[PBEsol on HSE06 geometries] w-AlN, Li_Al center, defect charge -1, electron spin 1/2, point symmetry close to C_3v: net spin on all the Al atoms = 0.02 electrons, net spin on all the Li atoms = 0.02 electrons, net spin on all the N atoms = 0.96 electrons
[harmonic transition-state theory on r2SCAN+rVV10//rev-vdW-DF2] the reaction SiH3N(CH3)2* → N(CH3)2* + SiH3* on Ru/Si-terminated CsCl-type RuSi(110) precovered with 14.4 Si per nm², 0.97 nm² cell (remark: the same calculation in rev-vdW-DF2 missed its lab check on clean surfaces' barriers): log10 of the forward rate constant in s⁻¹ (200 °C) = 6.7, log10 of the forward rate constant in s⁻¹ (300 °C) = 7.6, log10 of the forward rate constant in s⁻¹ (400 °C) = 8.2, log10 of the reaction probability per collision from the gas (300 °C) = -4.2
[HSE06 ΔSCF on r2SCAN+rVV10 geometries] bare In0.5Ga0.5As(110), surface In atom (bonded to 3 As, and to F of the adsorbate; 0.4 Å below the adsorbate-free surface's top heavy atom) beside reacted NF3 (split into F2N (on As) and F (on Ga and In)), coverage 0.69 per nm² (remark: its lab check passed, but had no case like this; the alloy is an ordered stand-in; other products may be lower): core-level In 3d5/2 binding-energy shift (relative to the substrate's own line) = 0.36 eV
[PBEsol on HSE06 geometries] rutile GeO₂ in P4₂/mnm, Hg_Ge center, charge +1, spin 1/2, about D2h symmetry, nucleus: Ge with 6 O at 1.84 to 1.92 Å, 2.96 Å from the atom with the most spin, mean of 2 alike: quadrupole coupling eQVzz/h of ⁷³Ge = -19.7 MHz, net spin on the atom (in its Voronoi cell) = 0.000 electrons
[rev-vdW-DF2] TS for N hopping inward at the stepped Rh(211) face, N areal density 1.4 nm⁻², path endpoints: lowest-energy subsurface sites ≤ 2.15 Å and 2.15–4.3 Å deep: vibrational frequency of N in the fixed host (lower of two modes across the path) = 625 cm⁻¹, vibrational frequency of N in the fixed host (higher of two modes across the path) = 750 cm⁻¹
[transition-state theory on RPBE//r2SCAN+rVV10] NH₂/NH-terminated β-Si₃N₄(0001) (6.0 NH₂/nm², 6.0 NH/nm²), etch step (*N)Si(OH)3 + H2O(g) + H2O(g) → *NH + H2O(g) + Si(OH)4(g) (H2O breaking the last Si-N back bond, with a second H2O as the proton's relay; once the site has reacted with 2 H2O), cell area 1.50 nm² (remark: r2SCAN+rVV10 missed its lab check on barriers): log10 of the rate constant of crossing the barrier in s⁻¹ (from the adsorbed state, 25 °C) = -20.3, log10 of the rate constant of crossing the barrier in s⁻¹ (from the adsorbed state, 250 °C) = -6.1, log10 of the rate constant of crossing the barrier in s⁻¹ (from the adsorbed state, 600 °C) = 1.5
[DFT-PBEsol] hydroxylated monoclinic HfO2(-111), with 2.3 terminal OH and 2.3 bridging OH per nm², band of the antisymmetric Si-Cl stretch of Cl bonded to Hf and Si (one mode per cell) at the reacting site after the step O-H* + Si(nPr)Cl3 → O-Si(nPr)Cl2* + HCl, 1.3 nm² cell (remark: not checked against measurements; the product may have lower forms; rough, from few k-points): infrared intensity (per cell, summed over both in-plane directions) = 29 km/mol
[r2SCAN with half a core hole] low-density amorphous structure of InGaZnO₄ at 5.24 grams per cubic centimetre, O atom (neighbours In at 2.12 Å (which has 6 O), In at 2.14 Å (5 O), In at 2.15 Å (6 O)), quenched sample no. 8, free of defects, convolved with a 1 eV broadening function, energies calibrated on the observed peak of ZnO (remark: not checked against measurements; a learned potential made the glass): peak cross-section of the O K-edge absorption (1st of 2 peaks) = 0.99 Mb, peak cross-section of the O K-edge absorption (2nd of 2 peaks) = 1.24 Mb
[PBEsol on r2SCAN+rVV10 geometries] anatase TiO2 with 3 Sb for Ti and 1 Li for Ti in 16 formula units, lowest arrangement found, stress-free, space group C2, the ideal anatase cell's axes a ≤ b (remark: this method missed its lab check): optical permittivity along a = 5.78, optical permittivity along b = 5.78, optical permittivity along c = 5.54
[B3LYP-D4/C-PCM] fifth intermediate in the aqueous cleavage of the Ge-O bond of GeF3-OSi(OH)3 (a cluster model of a silicate of Ge) by H3PO4, 3 further explicit waters, etchant at 1 mol/L, associative path; at this point: adduct: Ge-O distance (bond to the leaving group) = 1.993 Å
[r2SCAN + one-dimensional multiphonon theory with HSE06 coupling] cubic MgO in Fm-3m, Ge_Mg center, spin magnetic moments of 0 and 1 μB in charge states +2 and +1, respectively (remark: one charge is never the lowest (negative U); from an extrapolated curve; near or past the s-wave limit, so it only shows fast capture; such values missed their lab check badly, and real capture can be far faster): direct multiphonon capture cross-section at 300 K (electron capture at charge +2) = 4.8e-12 cm²
[DD-r2SCAN] monoclinic Ga₂O₃, V_Ga–Zr_Ga pair, Ga sites: CN = 4 to O, d_avg = 1.84 Å, and CN = 4 to O, d_avg = 1.84 Å, M = 2 μB (q = +2), 1 μB (q = +1) (remark: the same atoms are lower as another defect; one charge is never the lowest (negative U); the pair isn't bound at some charges; the carrier changes its orbital on the way; one vibration describes it poorly; the host also self-traps holes; from an extrapolated curve; such barriers missed their lab check, and real ones can be far lower): classical capture barrier from the configuration-coordinate curves (hole capture at charge +1) = 0.00 eV